[r2SCAN meta-GGA] AlNi2Ti(110) slab (space group Fm-3m, #225), 4.2 Å thick film: work function φ = 4.33 eV
[r2SCAN meta-GGA] NiCoGeSi(100) slab (space group P21, #4), 13.7 Å thick film: work function φ = 4.81 eV
[DFT-LDA] MnP-type NiSi (space group Pnma), (001) surface, 8.4 Å film: work function φ = 4.55 eV [measured: NiSi (Pnma): work function = 4.82 eV]
[DFT (PBE)] ordered PtGe0.5Si0.5(010) slab (space group P21/m, #11), 5.5 Å thick film: work function φ = 4.75 eV
[DFT-LDA] 1T-PtSe2 (space group P-3m1), sheet, 3 layers: work function φ = 4.95 eV
[DFT (PBE)] ordered Ta0.5Nb0.5Al3(010) slab (space group C2/m, #12), 9.6 Å thick film: work function φ = 4.35 eV
[rev-vdW-DF2] GeSe2 (space group P-3m1, #164), 2D form, thickness of 4 layers: work function φ = 5.77 eV
[DFT (PBEsol)] RhMn(110) slab (space group Pm-3m, #221), 8.5 Å thick film: work function φ = 4.68 eV
[AM05] CrLiSSe(11-20) slab (space group R3m, #160), 5.4 Å thick film: work function φ = 4.46 eV
[DFT (PBE)] ordered NiGe0.5Si0.5(110) slab (space group Pmm2, #25), 4.6 Å thick film: work function φ = 4.75 eV
[r2SCAN meta-GGA] Nb4C2PS (space group P-6m2), (11-20) surface, 8.3 Å film: work function φ = 4.13 eV
[r2SCAN meta-GGA] SnInAg(010) slab (space group Amm2, #38), 6.9 Å thick film: work function φ = 4.14 eV
[DFT (PBEsol)] ThSb2, (100)-oriented slab, with a thickness of about 9 Å: work function φ = 4.84 eV
[DFT (PBEsol)] δ′-LiAl3 (space group Pm-3m), (111) surface, 11.6 Å film: work function φ = 4.05 eV
[DFT (PBEsol)] IrRu(0001) slab (space group P-3m1, #164), 8.6 Å thick film: work function φ = 5.53 eV
[DFT (PBEsol)] B2 RhY(110) slab, 14.4 Å thick film: work function φ = 3.63 eV
[DFT (PBE)] NbTiN2(001) slab (space group I41/amd, #141), 8.7 Å thick film: work function φ = 2.91 eV
[DFT (PBE)] δ-TiH2(111) slab (space group Fm-3m, #225), 12.8 Å thick film: work function φ = 4.15 eV
[r2SCAN meta-GGA] Ni3Sn4 (space group C2/m), (110) surface, 7.6 Å film: work function φ = 4.61 eV
[DFT (PBEsol)] PdCo(100) slab (space group Pmmn, #59), 6.6 Å thick film: work function φ = 4.56 eV
[r2SCAN meta-GGA] Al4TaTi(010) slab (space group Amm2, #38), 7.7 Å thick film: work function φ = 4.40 eV
[LDA+U] CuSnO2 (space group P4mm, #99), 2D form, thickness of 2 layers (remark: doubtful): work function φ = 5.49 eV
[DFT (PBEsol)] AgAl3(111) slab (space group Pm-3m, #221), 9.3 Å thick film: work function φ = 4.12 eV
[AM05] NiCoFe2(110) slab (space group P4/mmm, #123), 8.2 Å thick film: work function φ = 4.45 eV